Compound	Space group	Case	Functional	Remark	Result	measured
MnNi3	P63/mmc	(0001) surface, 8.1 Å film	HSE	-	DOS within ~0.2 eV of E_F 0.287 states/eV per atom; spin polarisation in the vicinity of the Fermi level 3.85 %; largest atomic spin magnetic moment 4.182 μ_B	-
Mn2Ga2Sn	-	(0001) film, about 15 Å thick (on the ordered crystal's own axes), with Cd for the outermost Ga	GGA-PBEsol	-	net magnetization 0.99 μ_B/atom	-
CaMgAl4	F-43m	Sr substituting for Ca, 1 in 8	SCAN	doubtful: it includes the strain energy of another functional's geometry	substitution energy 0.39 eV	-
MgO4SiZn	Pmc2_1, no. 26	neutral Zn on the Mg site, 28-site supercell	HSE	-	calculated widest band gap in the vicinity of the Fermi level 5.179 eV; calculated highest occupied to lowest unoccupied eigenvalue gap 5.179 eV	-
IrO3	R-3c, no. 167	(11-20)-oriented surface, 4.8 Å thick layer	vdW-DF2	doubtful: it includes the strain energy of another functional's geometry	surface energy γ 1.13 J/m²	-
GaLa3Zn2	Cmmm, no. 65	neutral vacancy on the Ga sublattice, 24-site supercell	r²SCAN	-	average nearest-neighbor outward relaxation at the defect site -0.002 angstrom; displacement d_max of the most displaced host atom 0.032 angstrom	-
NbO5Ta	C2, no. 5	neutral vacancy on the O sublattice (site 1 of 6), 28-atom supercell, elemental reference states	vdW-DF	doubtful: it includes the strain energy of another functional's geometry	formation enthalpy 6.52 eV	-
FeIr4Ta3	Cmmm, no. 65	-	r²SCAN	-	net magnetization 0.26 μ_B/atom	-
beta-TaNO	P21/c	Te substituting for Ta, 25% Te	r²SCAN	-	a 5.047 angstrom; b-axis length 5.073 angstrom; c-axis lattice parameter 5.239 angstrom; doped-site bond distance d_avg, averaged over the 7 nearest neighbours 2.148 angstrom; change in average atomic volume 3.426 %	-
Ga2La2Sn	P4/mbm, no. 127	-	r2SCAN+SOC	-	DOS within ~0.4 eV of E_F 0.524 states/eV per atom	-
CaLaRuY2	P4/mmm, no. 123	-	r²SCAN	-	a 5.513 angstrom; c-axis lattice parameter 5.541 angstrom	-
Ga5N3As2	C2	-	r²SCAN	-	volume per atom 15.2 Å^3/atom	-
Mo2Ta3W	P4/mmm, no. 123	(110)-oriented surface, 9.0 Å thick layer	optB88-vdW	-	DOS within ~0.2 eV of E_F 0.859 states/eV per atom	-
Al5As4InP2	Pm, no. 6	neutral interstitial O atom, 24-site supercell	r²SCAN	-	calculated widest band gap in the vicinity of the Fermi level 1.614 eV; calculated highest occupied to lowest unoccupied eigenvalue gap 1.614 eV	-
Cs3K2RbSb2	P3m1, no. 156	(11-20)-oriented surface, 12.3 Å thick layer	HSE	-	calculated lowest direct band-gap energy E_dir 0.633 eV	-
TiW	Cmme, no. 67	(110)-oriented surface, 6.4 Å thick layer	r²SCAN	-	DOS within ~0.2 eV of E_F 1.390 states/eV per atom	-
Ga2Al2NP3	P3m1	(11-20) surface, 9.2 Å film	HSE	-	calculated lowest direct band-gap energy E_dir 2.382 eV	-
orthorhombic Bi2Se3	Pnma	-	HSE	-	calculated bandgap 1.53 eV	Bi2Se3 (tetradymite, R-3m): band gap 0.27 eV (298 K)
AsGa8P7	Cm, no. 8	-	HSE	-	calculated widest band gap in the vicinity of the Fermi level 2.182 eV; calculated highest occupied to lowest unoccupied eigenvalue gap 2.182 eV	-
AgCeSi2	Cmcm, no. 63	(100)-oriented surface, 8.3 Å thick layer	GGA-PBEsol	-	average distance from each atom to its closest neighbor 2.535 angstrom; distance between the top and bottom atomic planes of the slab 6.359 angstrom; minimum distance between any two atoms 2.307 angstrom	-
CoCuMgO3	Pmn2_1, no. 31	-	LDA	-	DOS within ~0.4 eV of E_F 0.857 states/eV per atom; largest atomic spin magnetic moment 1.981 μ_B	-
KTe2Tl	I4/mcm, no. 140	Pb incorporated on the Tl sublattice, on 1 of 8 sublattice sites	LDA	doubtful: it includes the strain energy of another functional's geometry	substitution energy -0.12 eV	-
Cu2Sn3	P63/mmc	-	GGA-PBEsol	-	DOS within ~0.4 eV of E_F 0.401 states/eV per atom	-
Nb6PtV	I4/mmm, no. 139	(100)-oriented surface, 6.8 Å thick layer	PET-OMAD-S (machine-learned potential)	-	surface energy γ 2.19 J/m²	-